DFT results

compound; symmetry; system; method; remark; result
ZnO; -; Ge on the Zn site (Ge_Zn), most stable configuration of each charge state; HSE06; not checked against measurements; "min eig(Pij), elastic dipole tensor, q = +2, EF − E_VBM = 0 (positive for expansion) 3.7 eV; P2 (principal elastic dipole components ordered P1 ≤ P2 ≤ P3, positive = expansive), q = +2, EF = E_VBM 6.0 eV; largest principal elastic dipole component, q = +2, Fermi level referenced to and set at the VBM (positive sign for lattice dilation) 6.0 eV"
tetragonal MoSi₂; -; Cu on the Mo site (Cu_Mo); r²SCAN; not checked against measurements; "lowest principal value of the force dipole tensor (positive when it dilates the crystal) -3.0 eV; median of the three elastic dipole tensor eigenvalues (positive when the crystal tends to expand) 1.7 eV; largest eigenvalue of the defect force-dipole tensor (positive when the defect expands the lattice) 1.7 eV"
cubic Y₂O₃; -; H at an interstitial site complexed with an Y monovacancy (Hᵢ–V_Y), most stable configuration of each charge state; r²SCAN; not checked against measurements; "min eig(Pij), elastic dipole tensor, q = -2, EF − E_VBM = 0 (positive for expansion) 1.8 eV; P2 (principal elastic dipole components ordered P1 ≤ P2 ≤ P3, positive = expansive), q = -2, EF = E_VBM 8.0 eV; largest principal elastic dipole component, q = -2, Fermi level referenced to and set at the VBM (positive sign for lattice dilation) 8.7 eV"
ordered Hf₀.₅Zr₀.₅O₂; Pc, #7; B at an interstitial site (Bᵢ), atomically ordered alloy, minimum-energy site along the migration pathway; r²SCAN; "a rival form or path lies close; not checked against measurements"; "min eig(Pij), elastic dipole tensor, q = +3, EF − E_VBM = 0 (positive for expansion) 1.1 eV; P2 (principal elastic dipole components ordered P1 ≤ P2 ≤ P3, positive = expansive), q = +3, EF = E_VBM 12.8 eV; largest principal elastic dipole component, q = +3, Fermi level referenced to and set at the VBM (positive sign for lattice dilation) 20.3 eV"
zincblende Si₀.₅Ge₀.₅; -; Br at an interstitial site (Brᵢ), atomically ordered alloy, minimum-energy site along the migration pathway; r²SCAN; "a rival form or path lies close; not checked against measurements"; "min eig(Pij), elastic dipole tensor, q = -1, EF − E_VBM = 0 (positive for expansion) 5.3 eV; P2 (principal elastic dipole components ordered P1 ≤ P2 ≤ P3, positive = expansive), q = -1, EF = E_VBM 8.8 eV; largest principal elastic dipole component, q = -1, Fermi level referenced to and set at the VBM (positive sign for lattice dilation) 24.5 eV"
wurtzite BeO; P6₃mc, #186; H at an interstitial site (Hᵢ), most stable configuration on the diffusion path; PBEsol; "a rival form or path lies close; not checked against measurements"; "min eig(Pij), elastic dipole tensor, q = +1, EF − E_VBM = 0 (positive for expansion) 3.1 eV; P2 (principal elastic dipole components ordered P1 ≤ P2 ≤ P3, positive = expansive), q = +1, EF = E_VBM 3.1 eV; largest principal elastic dipole component, q = +1, Fermi level referenced to and set at the VBM (positive sign for lattice dilation) 12.7 eV"
zircon-type HfSiO₄; -; O monovacancy complexed with an O monovacancy (V_O–V_O), most stable configuration of each charge state; HSE06; not checked against measurements; "min eig(Pij), elastic dipole tensor, q = +2, EF − E_VBM = 0 (positive for expansion) -4.8 eV; P2 (principal elastic dipole components ordered P1 ≤ P2 ≤ P3, positive = expansive), q = +2, EF = E_VBM -4.7 eV; largest principal elastic dipole component, q = +2, Fermi level referenced to and set at the VBM (positive sign for lattice dilation) 7.8 eV"
monoclinic ZrO2; P21/c; Cl on O's site next to a vacancy of O, in the lowest form on its migration path; HSE06; "a rival form or path lies close; not checked against measurements"; "min eig(Pij), elastic dipole tensor, q = +3, EF − E_VBM = 0 (positive for expansion) 8.5 eV; P2 (principal elastic dipole components ordered P1 ≤ P2 ≤ P3, positive = expansive), q = +3, EF = E_VBM 11.9 eV; largest principal elastic dipole component, q = +3, Fermi level referenced to and set at the VBM (positive sign for lattice dilation) 17.7 eV"
MnP-type NiSi; Pnma, #62; Rh on the Ni site (Rh_Ni); r²SCAN; not checked against measurements; "lowest principal value of the force dipole tensor (positive when it dilates the crystal) 4.2 eV; median of the three elastic dipole tensor eigenvalues (positive when the crystal tends to expand) 5.3 eV; largest eigenvalue of the defect force-dipole tensor (positive when the defect expands the lattice) 6.5 eV"
Nb; Im-3m; Pt on Nb's site next to a vacancy of Nb, in the lowest form on its migration path; RPBE; the same calculation in PBEsol missed its lab check; "lowest principal value of the force dipole tensor (positive when it dilates the crystal) -12.6 eV; median of the three elastic dipole tensor eigenvalues (positive when the crystal tends to expand) -12.6 eV; largest eigenvalue of the defect force-dipole tensor (positive when the defect expands the lattice) -10.7 eV"
C54-TiSi₂; -; Ti monovacancy complexed with Ru on the Ti site (V_Ti–Ru_Ti), most stable configuration on the diffusion path; PBEsol; "a rival form or path lies close; not checked against measurements"; "lowest principal value of the force dipole tensor (positive when it dilates the crystal) -12.3 eV; median of the three elastic dipole tensor eigenvalues (positive when the crystal tends to expand) -9.0 eV; largest eigenvalue of the defect force-dipole tensor (positive when the defect expands the lattice) -5.5 eV"
ZnGaInO₄; P2/m, #10; antisite Zn on the Ga sublattice complexed with Si on the Ga site (Zn_Ga–Si_Ga), no cation disorder, lowest-energy defect geometry at each charge; HSEsol; "the supercell may bias an open shell's anisotropy; not checked against measurements"; "min eig(Pij), elastic dipole tensor, q = +1, EF − E_VBM = 0 (positive for expansion) -1.7 eV; P2 (principal elastic dipole components ordered P1 ≤ P2 ≤ P3, positive = expansive), q = +1, EF = E_VBM -1.5 eV; largest principal elastic dipole component, q = +1, Fermi level referenced to and set at the VBM (positive sign for lattice dilation) 6.8 eV"
bixbyite In₂O₃; Ia-3, #206; interstitial O complexed with Ti on the In site (Oᵢ–Ti_In), most stable configuration of each charge state; DD-r2SCAN; not checked against measurements; "min eig(Pij), elastic dipole tensor, q = -1, EF − E_VBM = 0 (positive for expansion) -1.9 eV; P2 (principal elastic dipole components ordered P1 ≤ P2 ≤ P3, positive = expansive), q = -1, EF = E_VBM 4.1 eV; largest principal elastic dipole component, q = -1, Fermi level referenced to and set at the VBM (positive sign for lattice dilation) 8.2 eV"
beta-Ga₂O₃; C2/m, #12; Sr on the Ga site (Sr_Ga), most stable configuration of each charge state; HSE06; not checked against measurements; "min eig(Pij), elastic dipole tensor, q = -1, EF − E_VBM = 0 (positive for expansion) 17.8 eV; P2 (principal elastic dipole components ordered P1 ≤ P2 ≤ P3, positive = expansive), q = -1, EF = E_VBM 19.7 eV; largest principal elastic dipole component, q = -1, Fermi level referenced to and set at the VBM (positive sign for lattice dilation) 24.2 eV"
Si; -; H at an interstitial site complexed with a vacancy (Hᵢ–V_Si), most stable configuration of each charge state; DD-r2SCAN; -; "min eig(Pij), elastic dipole tensor, q = +1, EF − E_VBM = 0 (positive for expansion) -6.7 eV; P2 (principal elastic dipole components ordered P1 ≤ P2 ≤ P3, positive = expansive), q = +1, EF = E_VBM -6.7 eV; largest principal elastic dipole component, q = +1, Fermi level referenced to and set at the VBM (positive sign for lattice dilation) 7.7 eV"
GaN; -; Ni at an interstitial site (Niᵢ), most stable configuration on the diffusion path; HSE06; not checked against measurements; "algebraically smallest eigenvalue of Pij, the elastic dipole tensor, in the 0 charge state (positive if the crystal expands) 14.0 eV; middle principal value of the elastic dipole tensor Pij at q = 0 (positive = expands the crystal) 14.9 eV; highest principal component of the elastic dipole tensor, P_max (charge state 0, positive for expansion of the host) 18.9 eV"
4H-SiC; P63mc; interstitial Si, in its lowest form at each charge; DD-r2SCAN; not checked against measurements; "min eig(Pij), elastic dipole tensor, q = -2, EF − E_VBM = 0 (positive for expansion) 17.5 eV; P2 (principal elastic dipole components ordered P1 ≤ P2 ≤ P3, positive = expansive), q = -2, EF = E_VBM 28.6 eV; largest principal elastic dipole component, q = -2, Fermi level referenced to and set at the VBM (positive sign for lattice dilation) 47.7 eV"
anatase (TiO₂); -; Cu on the Ti site (Cu_Ti), most stable configuration of each charge state; DD-r2SCAN; "the supercell may bias an open shell's anisotropy; not checked against measurements"; "min eig(Pij), elastic dipole tensor, q = -1, EF − E_VBM = 0 (positive for expansion) -3.1 eV; P2 (principal elastic dipole components ordered P1 ≤ P2 ≤ P3, positive = expansive), q = -1, EF = E_VBM 0.9 eV; largest principal elastic dipole component, q = -1, Fermi level referenced to and set at the VBM (positive sign for lattice dilation) 0.9 eV"
wurtzite AlN; P63mc; Zr on Al's site next to a vacancy of Al, in the lowest form on its migration path; PBEsol; "a rival form or path lies close; not checked against measurements"; "min eig(Pij), elastic dipole tensor, q = -2, EF − E_VBM = 0 (positive for expansion) -12.8 eV; P2 (principal elastic dipole components ordered P1 ≤ P2 ≤ P3, positive = expansive), q = -2, EF = E_VBM 25.7 eV; largest principal elastic dipole component, q = -2, Fermi level referenced to and set at the VBM (positive sign for lattice dilation) 28.3 eV"
zinc-blende GaP; F-43m; vacancy of Ga next to interstitial H, in its lowest form at each charge; r²SCAN; not checked against measurements; "min eig(Pij), elastic dipole tensor, q = -1, EF − E_VBM = 0 (positive for expansion) -6.2 eV; P2 (principal elastic dipole components ordered P1 ≤ P2 ≤ P3, positive = expansive), q = -1, EF = E_VBM -2.2 eV; largest principal elastic dipole component, q = -1, Fermi level referenced to and set at the VBM (positive sign for lattice dilation) -0.5 eV"
α-quartz SiO2; P3221; B on Si's site, in its lowest form at each charge; HSE06; "the supercell may bias an open shell's anisotropy; not checked against measurements"; "algebraically smallest eigenvalue of Pij, the elastic dipole tensor, in the 0 charge state (positive if the crystal expands) -3.7 eV; middle principal value of the elastic dipole tensor Pij at q = 0 (positive = expands the crystal) -2.6 eV; highest principal component of the elastic dipole tensor, P_max (charge state 0, positive for expansion of the host) 2.7 eV"
Mo; -; C at an interstitial site (Cᵢ), most stable configuration on the diffusion path; RPBE; the same calculation in PBEsol missed its lab check; "lowest principal value of the force dipole tensor (positive when it dilates the crystal) 7.7 eV; median of the three elastic dipole tensor eigenvalues (positive when the crystal tends to expand) 7.7 eV; largest eigenvalue of the defect force-dipole tensor (positive when the defect expands the lattice) 24.8 eV"
CaF2-type CoSi₂; -; Co monovacancy complexed with Ta on the Co site (V_Co–Ta_Co), most stable configuration on the diffusion path; r²SCAN; not checked against measurements; "lowest principal value of the force dipole tensor (positive when it dilates the crystal) 9.0 eV; median of the three elastic dipole tensor eigenvalues (positive when the crystal tends to expand) 13.5 eV; largest eigenvalue of the defect force-dipole tensor (positive when the defect expands the lattice) 13.6 eV"
theta-Al2O3; C2/m; F on O's site next to a vacancy of O, in its lowest form at each charge; HSE06; not checked against measurements; "min eig(Pij), elastic dipole tensor, q = -1, EF − E_VBM = 0 (positive for expansion) -4.2 eV; P2 (principal elastic dipole components ordered P1 ≤ P2 ≤ P3, positive = expansive), q = -1, EF = E_VBM 2.3 eV; largest principal elastic dipole component, q = -1, Fermi level referenced to and set at the VBM (positive sign for lattice dilation) 12.8 eV"
Pt; -; vacancy complexed with a substitutional Cu dopant (V_Pt–Cu_Pt), most stable configuration on the diffusion path; RPBE; "a rival form or path lies close; the same calculation in PBEsol missed its lab check"; "lowest principal value of the force dipole tensor (positive when it dilates the crystal) -14.6 eV; median of the three elastic dipole tensor eigenvalues (positive when the crystal tends to expand) -14.3 eV; largest eigenvalue of the defect force-dipole tensor (positive when the defect expands the lattice) -14.3 eV"
Si₂N₂O; Cmc2₁, #36; H at an interstitial site complexed with B on the Si site (Hᵢ–B_Si), most stable configuration of each charge state; HSEsol; not checked against measurements; "algebraically smallest eigenvalue of Pij, the elastic dipole tensor, in the 0 charge state (positive if the crystal expands) -7.2 eV; middle principal value of the elastic dipole tensor Pij at q = 0 (positive = expands the crystal) -4.1 eV; highest principal component of the elastic dipole tensor, P_max (charge state 0, positive for expansion of the host) 5.1 eV"
C; Fd-3m; N on C's site, in its lowest form at each charge; DD-r2SCAN; -; "algebraically smallest eigenvalue of Pij, the elastic dipole tensor, in the 0 charge state (positive if the crystal expands) -3.6 eV; middle principal value of the elastic dipole tensor Pij at q = 0 (positive = expands the crystal) -3.6 eV; highest principal component of the elastic dipole tensor, P_max (charge state 0, positive for expansion of the host) 20.7 eV"
AlAs; -; Cl at an interstitial site (Clᵢ), most stable configuration on the diffusion path; HSE06; not checked against measurements; "min eig(Pij), elastic dipole tensor, q = +1, EF − E_VBM = 0 (positive for expansion) 5.3 eV; P2 (principal elastic dipole components ordered P1 ≤ P2 ≤ P3, positive = expansive), q = +1, EF = E_VBM 6.1 eV; largest principal elastic dipole component, q = +1, Fermi level referenced to and set at the VBM (positive sign for lattice dilation) 20.3 eV"
β-Si3N4; P63/m; interstitial Be, in the lowest form on its migration path; PBEsol; "a rival form or path lies close; not checked against measurements"; "min eig(Pij), elastic dipole tensor, q = +2, EF − E_VBM = 0 (positive for expansion) 2.8 eV; P2 (principal elastic dipole components ordered P1 ≤ P2 ≤ P3, positive = expansive), q = +2, EF = E_VBM 9.1 eV; largest principal elastic dipole component, q = +2, Fermi level referenced to and set at the VBM (positive sign for lattice dilation) 9.7 eV"
CaF2; Fm-3m; Na on Ca's site, in its lowest form at each charge; r²SCAN; "the supercell may bias an open shell's anisotropy; not checked against measurements"; "min eig(Pij), elastic dipole tensor, q = +1, EF − E_VBM = 0 (positive for expansion) 0.8 eV; P2 (principal elastic dipole components ordered P1 ≤ P2 ≤ P3, positive = expansive), q = +1, EF = E_VBM 0.8 eV; largest principal elastic dipole component, q = +1, Fermi level referenced to and set at the VBM (positive sign for lattice dilation) 5.9 eV"
monoclinic HfO₂; -; F at an interstitial site complexed with F on the O site (Fᵢ–F_O), most stable configuration of each charge state; HSE06; not checked against measurements; "algebraically smallest eigenvalue of Pij, the elastic dipole tensor, in the 0 charge state (positive if the crystal expands) -2.2 eV; middle principal value of the elastic dipole tensor Pij at q = 0 (positive = expands the crystal) 2.4 eV; highest principal component of the elastic dipole tensor, P_max (charge state 0, positive for expansion of the host) 5.0 eV"
rock-salt TiC; Fm-3m; interstitial H, in the lowest form on its migration path; RPBE; not checked against measurements; "lowest principal value of the force dipole tensor (positive when it dilates the crystal) 2.2 eV; median of the three elastic dipole tensor eigenvalues (positive when the crystal tends to expand) 5.2 eV; largest eigenvalue of the defect force-dipole tensor (positive when the defect expands the lattice) 5.2 eV"